First-principles data

Formula & Space group & Functional & Remark & Highest-frequency Γ mode without LO–TO splitting [cm^-1] \\
\hline
HfNbSi2C4 & No. 156 & r2SCAN & without LO-TO splitting & 817 \\